Task: estimate the LAK on r2SCAN geometries result for an In atom (bonded to 6 O at 2.09 to 2.42 Å) in amorphous InGaZnO4 with a low mass density of 4.75 g cm⁻³ (non-defective cell, melt-quench realization 2) (remark: such values missed their lab check, which had only other elements; a learned potential made the glass).
Answer: ¹¹⁵In quadrupolar coupling constant C_Q -280 MHz